Calculations on ZrAuGa [F4̄3m] with r2SCAN + spin-orbit coupling yield a valence-band split-off energy of 0.61 eV, a spin splitting of the valence band of 0.00 meV, a spin-splitting energy ΔE (CB) of 0.00 meV and a spin-splitting coefficient αCB of 0.14 eV Å. Calculations on CaBeAsH [R3̄m] with r2SCAN + spin-orbit coupling yield a valence-band split-off energy of 0.25 eV, a spin splitting of the valence band of 0.00 meV, a valence-band spin-splitting constant of 0.00 eV Å, a spin-splitting energy ΔE (CB) of 0.00 meV and a spin-splitting coefficient αCB of 0.00 eV Å. Calculations on K₂YIO₆ [Fm3̄m] with r2SCAN + spin-orbit coupling yield a valence-band split-off energy of 0.019 eV, a spin splitting of the valence band of 0.00 meV, a valence-band spin-splitting constant of 0.00 eV Å, a spin-splitting energy ΔE (CB) of 0.00 meV and a spin-splitting coefficient αCB of 0.00 eV Å. Calculations on cubic BaCeO₃ with r2SCAN + spin-orbit coupling yield a valence-band split-off energy of 0.54 eV, a spin splitting of the valence band of 0.00 meV, a valence-band spin-splitting constant of 0.00 eV Å, a spin-splitting energy ΔE (CB) of 0.00 meV and a spin-splitting coefficient αCB of 0.00 eV Å. With r2SCAN + spin-orbit coupling, we obtain for MgSiF₆ [Fm3̄m] a valence-band split-off energy of 0.034 eV, a spin splitting of the valence band of 0.00 meV, a valence-band spin-splitting constant of 0.00 eV Å, a spin-splitting energy ΔE (CB) of 0.00 meV and a spin-splitting coefficient αCB of 0.00 eV Å. Calculations on LiLaOSe [P4/nmm] with r2SCAN + spin-orbit coupling yield a valence-band split-off energy of 0.38 eV, a spin splitting of the valence band of 0.00 meV, a valence-band spin-splitting constant of 0.00 eV Å, a spin-splitting energy ΔE (CB) of 0.00 meV and a spin-splitting coefficient αCB of 0.00 eV Å. With r2SCAN + spin-orbit coupling, we obtain for fcc Kr [Fm-3m] a valence-band split-off energy of 0.70 eV, a spin splitting of the valence band of 0.00 meV, a valence-band spin-splitting constant of 0.00 eV Å, a spin-splitting energy ΔE (CB) of 0.00 meV and a spin-splitting coefficient αCB of 0.00 eV Å. Calculations on TlAcCl [R-3m] with r2SCAN + spin-orbit coupling yield a valence-band split-off energy of 0.87 eV, a spin splitting of the valence band of 0.00 meV, a valence-band spin-splitting constant of 0.00 eV Å, a spin-splitting energy ΔE (CB) of 0.00 meV and a spin-splitting coefficient αCB of 0.00 eV Å. With r2SCAN + spin-orbit coupling, we obtain for KNbBr6 [F-43m] a valence-band split-off energy of 0.27 eV, a spin splitting of the valence band of 0.00 meV and a spin-splitting energy ΔE (CB) of 0.00 meV. Calculations on Ba₂CaS₃ [P3̄m1] with r2SCAN + spin-orbit coupling yield a valence-band split-off energy of 0.12 eV, a spin splitting of the valence band of 0.00 meV, a valence-band spin-splitting constant of 0.00 eV Å, a spin-splitting energy ΔE (CB) of 0.00 meV and a spin-splitting coefficient αCB of 0.00 eV Å. With r2SCAN + spin-orbit coupling, we obtain for NbFeOsAl [F4̄3m] a valence-band split-off energy of 0.006 eV, a spin splitting of the valence band of 3 meV and a spin-splitting energy ΔE (CB) of 0.00 meV. Calculations on Cu₂Ga₂TeS₃ [C2] with r2SCAN + spin-orbit coupling yield a valence-band split-off energy of 0.11 eV, a spin splitting of the valence band of 4 meV, a valence-band spin-splitting constant of 0.33 eV Å, a spin-splitting energy ΔE (CB) of 4 meV and a spin-splitting coefficient αCB of 0.32 eV Å. With r2SCAN + spin-orbit coupling, we obtain for ZrPtGe [F4̄3m] a valence-band split-off energy of 0.66 eV, a spin splitting of the valence band of 0.00 meV, a spin-splitting energy ΔE (CB) of 12 meV and a spin-splitting coefficient αCB of 0.21 eV Å. Calculations on C₁₆H₁₂N₂NiO₈S₄ [P1̄] with r2SCAN + spin-orbit coupling yield a valence-band split-off energy of 0.17 eV, a spin splitting of the valence band of 0.00 meV, a valence-band spin-splitting constant of 0.00 eV Å, a spin-splitting energy ΔE (CB) of 0.00 meV and a spin-splitting coefficient αCB of 0.00 eV Å. With r2SCAN + spin-orbit coupling, we obtain for chalcopyrite LiInTe2 [I-42d] a valence-band split-off energy of 0.83 eV, a spin splitting of the valence band of 0.00 meV, a valence-band spin-splitting constant of 0.12 eV Å, a spin-splitting energy ΔE (CB) of 0.00 meV and a spin-splitting coefficient αCB of 0.06 eV Å. With r2SCAN + spin-orbit coupling, we obtain for Ba₃InSe₄Br [I4/mcm] a valence-band split-off energy of 0.43 eV, a spin splitting of the valence band of 0.00 meV, a valence-band spin-splitting constant of 0.00 eV Å, a spin-splitting energy ΔE (CB) of 0.00 meV and a spin-splitting coefficient αCB of 0.00 eV Å.